DFT results

crystal & space group & case & method & remark & result \\
\hline
ordered TaAs$_{0.5}$P$_{0.5}$ & Imm2 & biaxially strained by -3% in the (001) plane, cell otherwise fixed & rSCAN & - & electronic density of states near the Fermi level (within about 0.2 eV) 0.113 states/eV per atom; strain energy 51.54 meV atom⁻¹; average in-plane stress (σ$_{xx}$ + σ$_{yy}$)/2 (tensile > 0) -17.60 GPa \\
CuAuO2 & R-3m & at 6 GPa & PET-OMat-S (machine-learned potential) & - & V/N 11.7 Å³/atom \\
cobalt platinum nickel silicide Co$_{2}$PtNiSi$_{4}$ & Pm & +1.2% [010] uniaxial strain & GFN1-xTB (tight binding) & doubtful: it relaxed to a cell whose proportions differ from the given one's by over 8% & strain energy 0.590 meV atom⁻¹; uniaxial tensile stress (negative in compression) 0.868 GPa \\
Pt$_{6}$GeSi$_{2}$ & P$\bar{6}$2m & under biaxial strain of -2% in the (0001) plane & PBE & doubtful & strain energy 4.490 meV atom⁻¹ \\
VGeGa & Fdd2 & - & PBEsol & - & electronic density of states near the Fermi level (within about 0.2 eV) 0.419 states/eV per atom \\
Ti-Mo-Co compound TiMoCo$_{4}$ & F$\bar{4}$3m & - & PET-OMat-S (machine-learned potential) & - & E$_{form}$ -0.12 eV atom⁻¹ \\
PdNiGeSi & Pmn21 & - & vdW-DF2 & doubtful: it includes the strain energy of another functional's geometry & E$_{form}$ 0.03 eV atom⁻¹ \\
Pt-Cu compound PtCu$_{5}$ & P4/mmm & - & RPBE & - & V/N 13.1 Å³/atom \\